- intermetallic KSrHgBi (space group F-43m): LDA m_e* 0.19 m₀
- Ag2MgGeS4 (space group P-42m): r2SCAN+D3(BJ) (remark: doubtful: it includes the strain energy of another functional's geometry) formation energy from the elements -0.67 eV/atom
- Ga4Zn2InMgBa2 (space group C222): OFR2 density of states within about 0.4 eV of the Fermi energy 0.382 states/eV per atom, mixing enthalpy with respect to I-4m2 BaMgZnGa2 and I-4m2 BaInZnGa2 -11.86 meV atom⁻¹
- Mn2VAl3 (space group P4/mmm): r²SCAN formation energy from the elements -0.31 eV/atom
- Cd4MnSeTe4 (space group R3m): r²SCAN (remark: not the ground state) magnetic moment 0.50 μ_B/atom
- sodium lithium molybdenum fluoride (NaLi2MoF6) (space group R-3), -3% uniaxial strain along [0001]: TASK magnetic moment 0.30 μ_B/atom
- ordered HgSe0.5Te0.5 (space group P3m1), +2.25% uniaxial strain along [1-100], other dimensions held: r²SCAN total energy per atom referenced to zero strain 2.985 meV atom⁻¹, uniaxial stress (tension positive) 1.314 GPa
- potassium rubidium platinum hydride (KRb3Pt2H4) (space group P-4m2), -0.8% uniaxial strain along [100]: HSE06 calculated direct band gap 2.846 eV